First-principles data

formula & symmetry & case & functional & electron effective mass m* [m_0] \\
\hline
rock-salt SrS & Fm-3m & -1.2% uniaxial strain along [111] & GGA-PBEsol & 0.39 \\